Calculated properties

Task: estimate the PW91 result for wurtzite MgO [P63mc] (on the lattice of ZnO).
Answer: mh* (harmonic average over directions) 1.020 m_e

Task: estimate the DFT (PBEsol) result for Mg3ZnSn2O8 [R-3m] (remark: doubtful).
Answer: mh* (harmonic average over directions) 1.884 m_e

Task: estimate the DFT (PBEsol) result for KBiZr2O6 [No. 38].
Answer: mh* (harmonic average over directions) 1.764 m_e

Q: What does rev-vdW-DF2 give for BiMnS3 [No. 12] (+2.25% (010) biaxial strain, out-of-plane dimension fixed) (remark: doubtful)?
A: The mh* (harmonic average over directions) is 0.888 m_e.

Q: What does DFT (PBEsol) give for rutile GeO2 [P42/mnm] (+1% biaxial strain in the (100) plane)?
A: The mh* (harmonic average over directions) is 1.359 m_e, the elastic strain energy is 2.212 meV per atom and the mean biaxial stress (tension positive) is 3.822 GPa.

Q: What does DFT (PBE) give for BaSrZr2O6 [No. 63] (+1.6% (001) biaxial strain, out-of-plane dimension fixed) (remark: doubtful)?
A: The mh* (harmonic average over directions) is 2.113 m_e.

Q: What does BLYP give for 15R-SiC [No. 160]?
A: The mh* (harmonic average over directions) is 0.649 m_e.
Experiment gives SiC (6H, P63mc) a hole mass of 1 m_e.

Task: estimate the DFT (PBE) result for MgCdSn2O6 [No. 146] (+3% strain applied along the [0001] axis).
Answer: mh* (harmonic average over directions) 2.227 m_e

Q: What does DFT-LDA give for 2H-CuGaO2 [P63/mmc] (+0.5% biaxial strain in the (11-20) plane) (remark: doubtful)?
A: The mh* (harmonic average over directions) is 2.995 m_e.

Task: estimate the r2SCAN+rVV10 result for YSc4GaN6 [Cm].
Answer: mh* (harmonic average over directions) 0.561 m_e

Task: estimate the DFT (PBEsol) result for SrCaSn2O6 [No. 123] (remark: doubtful).
Answer: mh* (harmonic average over directions) 1.001 m_e

Task: estimate the DFT (PBEsol) result for Cs3Cl2Br [No. 71] (remark: doubtful).
Answer: mh* (harmonic average over directions) 1.567 m_e

Task: estimate the GLLB-SC result for an ultrathin sheet of InGaSSe (under an in-plane biaxial strain of -0.5%).
Answer: mh* (harmonic average over directions) 2.980 m_e

Q: What does PBEsol+D3(BJ) give for natrite (Na2CO3) (+1.5% biaxial strain parallel to (001)) (remark: doubtful)?
A: The mh* (harmonic average over directions) is 3.108 m_e.

Task: estimate the DFT (PBEsol) result for ScBi2GaO6 [R-3] (-3% biaxial strain in the (0001) plane, other dimensions held) (remark: doubtful).
Answer: mh* (harmonic average over directions) 1.460 m_e

Q: What does GLLB-SC give for In3GaP4 [No. 38] (+0.75% biaxial strain parallel to (001))?
A: The mh* (harmonic average over directions) is 0.200 m_e.

Q: What does PW91 give for BiAlO3 [R3m] (-3% biaxial strain in the (0001) plane)?
A: The mh* (harmonic average over directions) is 1.446 m_e.

Task: estimate the DFT (PBE) result for Sn2SbTaO6 [No. 87].
Answer: mh* (harmonic average over directions) 0.394 m_e

Q: What does DFT (PBE) give for HfGeO4 [No. 65]?
A: The mh* (harmonic average over directions) is 1.734 m_e, the arithmetic mean of the Voigt and Reuss shear moduli is 110.2 GPa, the polycrystalline Young's modulus (Hill) is 281.0 GPa, the νH is 0.274, the longitudinal sound velocity vl (polycrystalline) is 6.768 km/s and the polycrystalline transverse sound velocity is 3.773 km/s.

Q: What does PBE+D3(BJ) give for W2MoS6 [No. 8] (+1.2% biaxial strain parallel to (001))?
A: The mh* (harmonic average over directions) is 0.660 m_e, the elastic strain energy is 2.147 meV per atom and the mean biaxial stress (tension positive) is 1.774 GPa.

Q: What does WC give for ScPb2NbO6 [No. 38]?
A: The mh* (harmonic average over directions) is 0.596 m_e.

Task: estimate the DFT (PBE) result for LaScSi2O7 [No. 5] (+2.4% (010) biaxial strain, out-of-plane dimension fixed).
Answer: mh* (harmonic average over directions) 2.631 m_e, elastic strain energy 14.01 meV per atom and mean biaxial stress (tension positive) 7.144 GPa

Q: What does DFT (PBE) give for CaTlInN2 [No. 8]?
A: The mh* (harmonic average over directions) is 0.532 m_e.

Q: What does rev-vdW-DF2 give for K4P3Cl3 [Cm] (remark: doubtful: it relaxed to a cell whose proportions differ from the given one's by over 8%)?
A: The mh* (harmonic average over directions) is 2.803 m_e.